aqueous Si-Si bond breaking by H2O with the aid of 1,2-diaminoethane for silicon modeled as a Si(SiH$_3$)(OH)$_2$-SiH$_3$ cluster, 3 further explicit waters, etchant at 1 mol/L, associative path by r2SCAN-D4/SMD//B3LYP-D4 (remark: this method missed its lab check) → G(reactant complex) − G(separated reactants) at 25 °C -11.0 kJ mol⁻¹, Gibbs energy change at 25 °C on going from the separated reactants to transition state 1 (Si-O formation accompanied by 2 H transfers) 41.1 kJ mol⁻¹, relative Gibbs energy of intermediate 1 (adduct, 25 °C, separated reactants = 0) 20.7 kJ mol⁻¹, Gibbs energy change from the separated reactants to transition state 2 (Si–Si bond scission) at 25 °C 26.9 kJ mol⁻¹, relative Gibbs energy ΔG of INT2 (bond cleaved, incoming group bound to the central atom, 25 °C, separated reactants as zero) -8.3 kJ mol⁻¹, ΔG‡ for H transfer via TS3 measured from the separated reactants at 25 °C -11.0 kJ mol⁻¹
surface reaction NH$_3$_ads → NH$_2$_ads + H_ads on Mo(110) with 12.5 × 10¹⁴ cm⁻² of preadsorbed CO, 1.12 nm² cell by rev-vdW-DF2 (remark: not checked against measurements; the products may have a lower form, or attract) → reaction energy for separately adsorbed reactants and products 0.25 eV
hydroxylated ($\bar{1}$11) surface of monoclinic ZrO$_2$, with 4.5 bridging OH groups per nm², reaction MoOCl4 → MoOCl3* + Cl*, 1.33 nm² cell, gas at 10 Pa by transition-state theory on r2SCAN+rVV10 (remark: this method missed its lab check on sticking probabilities; includes a rearrangement of the surface; other bonds change too; the product can fall back, so it assumes a further step that takes 1 s; with estimated vibrations) → log10 of the net turnover frequency in s⁻¹ at 150 °C, neglecting competing reactions 1.1, log10 of the net turnover frequency in s⁻¹ at 250 °C, neglecting competing reactions 0.8, log10 of the net turnover frequency in s⁻¹ at 350 °C, neglecting competing reactions 0.7, log10 of the net turnover frequency in s⁻¹ at 450 °C, neglecting competing reactions 0.5
bare TiN(100) slab, reaction [C2H3O2]* + Zr(NMe2)4 → NMe2* + [C2H3O2]Zr(NMe2)3* (Zr(NMe2)4 = tetrakis(dimethylamido)zirconium) at a full inhibitor layer of acetic acid (bound by AcOH → C2H3O2* + ½ H2; 5.6 per nm²), 1.78 nm² cell by r2SCAN+rVV10 (remark: not checked against measurements; a higher saddle may lie on the way; an unconfirmed saddle; its electronic state is in doubt) → reaction barrier from the adsorbed state 1.96 eV
amorphous In-Ga oxide (In:Ga = 1:1), O atom (bonded to 3 In and 1 Ga; 2.65 Å from the defect) at an O vacancy holding one H (charge -1; as H on metal; the missing O was bonded to 3 In and 1 Ga; nearest metals Ga at 1.7 Å, In at 1.8 Å, In at 2.5 Å, Ga at 3.6 Å and Ga at 3.7 Å) by r2SCAN (remark: such values missed their lab check; a learned potential made the glass; metals trap two of the electrons, and in HSE06 such forms are almost never as stable as charge +1) → C_Q(¹⁷O) -1.96 MHz, EFG asymmetry parameter η 0.80
Ga$_2$O$_3$ in the amorphous state, Ga atom (neighbours O at 1.89, 1.90, 1.94, 1.95 and 1.95 Å; nearest metal Ga at 2.89 Å; 4.93 Å from the defect) at an O vacancy (charge +1; the missing O was bonded to 3 Ga; nearest metals Ga at 1.8 Å, Ga at 1.9 Å, Ga at 2.2 Å, Ga at 3.4 Å and Ga at 3.5 Å) by HSE06 on r2SCAN geometries (remark: a learned potential made the glass; this form is never the stable one in HSE06) → s-projected atomic spin population (PAW sphere) 0.002 electrons, p-electron spin moment of the atom within its PAW sphere 0.003 electrons, atomic d spin population ρ$_d$ within the PAW radius 0.001 electrons
cobalt monosilicide (CoSi) (space group P2$_1$3), freestanding 0.66-nm-thick (100)-oriented thin film, 12 atomic layers, both faces Co/Si-terminated and cut 0.87 Å above the next Co/Si layer, with 5.2 N atoms/nm² adsorbed in an ordered layer on the top face by PBEsol on rescaled r2SCAN geometries (remark: functionals differ widely on its moments) → density of states at the Fermi energy per conductor atom 0.796 states/(eV atom)
Si substituting for Ir at the Σ3 (111)[1$\bar{1}$0] symmetric tilt grain boundary in IrAl with the CsCl structure, one solute atom per 0.62 nm² by RPBE (remark: not checked against measurements; the fracture surfaces are metastable) → change in Griffith work of interfacial separation per solute atom (Rice-Wang, negative if embrittling), solute kept at the site where cleavage finds it -1.56 eV
InGaZnO$_4$ in the amorphous state, Ga atom (bonded to 4 O; 3.44 Å from the defect) at an O vacancy holding two H (charge +2; as one H on metal and a hydroxyl; the missing O was bonded to 1 In, 1 Ga and 1 Zn; nearest metals Ga at 1.8 Å, In at 2.4 Å, Zn at 2.5 Å, Zn at 3.0 Å and Ga at 3.6 Å) by HSE06 on r2SCAN geometries (remark: such values missed their lab check; a learned potential made the glass) → NQCC C_Q for Ga-71 -14.4 MHz
SiO$_2$ (amorphous, dried, strained exposed Si, 1.4 free OH/nm²), reaction SiH3Me → SiCH5* + H* (SiH3Me = methylsilane), 1.45 nm² cell by HSE06-D3(BJ)//r2SCAN+rVV10 (remark: r2SCAN+rVV10 missed its lab check on barriers; one patch of a glass that a learned potential made; the slab has a lower form) → reaction barrier from the adsorbed state 0.41 eV, E$_{TS}$ − E(separated reactants) -0.12 eV
gas-phase reaction Si(OSiMe3)4 → Si(OSiMe3)3 + OSiMe3 by ωB97M-V//PBE0-D3(BJ) (remark: not checked against measurements) → ΔH$_{diss}$(298 K) of the bond 613.8 kJ mol⁻¹, reaction free energy at 298 K and 1 bar 556 kJ mol⁻¹, reaction free energy at 500 K and 1 bar 514 kJ mol⁻¹, reaction free energy at 700 K and 1 bar 472 kJ mol⁻¹
single In atom on free-standing monolayer 1H-MoTe$_2$ with a single Mo vacancy by rev-vdW-DF2 on r2SCAN+rVV10 geometries (remark: not checked against measurements; a trap on the path costs more to leave; assumes that the spin changes freely; leaving the opening costs more) → energy barrier for passing through the monolayer from the landing site 0.37 eV
hydrogen-terminated silicon (110) surface with one H atom on each topmost Si, GeH4 adsorbed, 1.25 nm² cell by ωB97M-V//r2SCAN+rVV10 (remark: not checked against measurements) → molecular ΔE$_{ads}$ (negative for binding) -0.20 eV
borosilicate glass (Si$_{30}$B$_8$O$_{72}$ model, Si:B = 15:4), reaction Si-O + HF → Si-F + H-O of one molecule with one Si-O bond, at one 1.63 Å bond picked for a low product, with the attacked Si bonded to 4 O, and the leaving O to 1 B and 1 Si at an angle of 137° to the bond by r2SCAN+rVV10 (remark: this method missed its lab check on reaction energies; the glass is a bond-switching model) → energy of reaction from the separated gas molecule and glass, negative when energetically favored -1.05 eV
COH adsorbed on the Hf/N termination of HfN(100) by rev-vdW-DF2 (remark: the program warned about an electronic state) → d$_{min}$(C–N), adsorbate C to surface N 1.43 Å, d$_{min}$(C–Hf), adsorbate C to surface Hf 2.31 Å, d$_{min}$(O–Hf), adsorbate O to surface Hf 2.44 Å, r(C–O) within the adsorbate 1.55 Å, r(O–H) within the adsorbate 0.97 Å
interstitial H near the interface of amorphous HfO2 on amorphous In3GaZn2O8, 0.6 Å into the amorphous HfO2 from interface 1, bonded to 1 O at charge +1, bonded to 2 Hf + 1 Zn at charge -1 by HISS (remark: one site in one model; shallow levels aren't counted) → charge state stable throughout the band gap of amorphous In$_3$GaZn$_2$O$_8$ 1 e
single gas-phase pair of neutral Ni and Ag atoms, lowest electronic state found, head-on collision, by centre-of-mass energy by scalar-relativistic Hartree-Fock (remark: not checked against measurements) → minimum internuclear distance at a collision energy of 1000 eV 0.610 Å, minimum internuclear distance at a collision energy of 3000 eV 0.4391 Å
bare Cu(111), reaction SiPh(OMe)3 → SiPh(OMe)2* + OMe* (SiPh(OMe)3 = trimethoxy(phenyl)silane), 1.48 nm² cell by r2SCAN+rVV10 → d$_{TS}$(Si–O) of the bond cleaved in the reaction 2.32 Å, lower bound on the magnitude of the imaginary vibrational frequency at the transition state 109 cm-1
production of OH⁻ plus TaO$_2$ by dissociative attachment of a free electron to vapor-phase TaO$_2$(OH) by B2GP-PLYP-D3(BJ)//ωB97X-D3(BJ) (remark: not checked against measurements) → thermochemical threshold E$_{th}$(0 K) 3.17 eV
polar orthorhombic (Pca21) Hf$_{0.5}$Zr$_{0.5}$O$_2$ with Mg on 3.12% of the cation sites and compensating vacancies on 1.56% of the O sites, (001) film at -3% biaxial strain, one quasi-random Zr16Hf15MgO63 cell, uniform polarization reversal through the tetragonal structure by r2SCAN+rVV10 → anion switching displacement relative to the cations (mean) 0.579 Å, mean effective charge of an anion over its switching displacement -2.06 e
single gas-phase pair of neutral Ca and La atoms, lowest electronic state found, head-on collision, by centre-of-mass energy by scalar-relativistic CCSD(T) (remark: not checked against measurements) → minimum internuclear distance at a collision energy of 10 eV 1.832 Å, minimum internuclear distance at a collision energy of 30 eV 1.500 Å, minimum internuclear distance at a collision energy of 100 eV 1.156 Å, minimum internuclear distance at a collision energy of 300 eV 0.873 Å, minimum internuclear distance at a collision energy of 1000 eV 0.609 Å, minimum internuclear distance at a collision energy of 3000 eV 0.4233 Å
a Si vacancy near the interface of SiO2 on the polar faces of 4H-SiC, 3.2 Å into the 4H-SiC from interface 1, the Si face, (0001), of 4H-SiC against SiO2, at a site bonded to 4 C by TASK (remark: one site in one model; the defect moves or rebonds away from this site; the same calculation in HSE06 missed its lab check) → trap energy E$_T$ − E$_V$ for the +2/+1 transition, with E$_V$ of 4H-SiC 0.89 eV, trap energy E$_T$ − E$_V$ for the +1/-1 transition, with E$_V$ of 4H-SiC 1.16 eV
polar orthorhombic (Pca21) Hf$_{0.5}$Zr$_{0.5}$O$_2$ with Sc on 6.25% of the cation sites and compensating vacancies on 1.56% of the O sites, (001) film at +3% biaxial strain, one quasi-random Hf15Zr15Sc2O63 cell, single domain, axis 1 the long one and 3 along the polarization as counted from fluorite by PBEsol (remark: not checked against measurements) → second-order elastic constant C11 167 GPa, second-order elastic constant C22 324 GPa, second-order elastic constant C33 321 GPa, second-order elastic constant C23 95 GPa, second-order elastic constant C13 49 GPa, second-order elastic constant C12 33 GPa
CH3CH2CH2 adsorbed on Sc/Si-terminated ScSi(010) (axes c < a < b) by rev-vdW-DF2 (remark: the program warned about an electronic state) → net QTAIM charge on the adsorbate -0.66 e, work function shift on adsorption at 1 adsorbate per 1.16 nm² -0.06 eV, maximum harmonic vibrational wavenumber of the adsorbate 3012 cm-1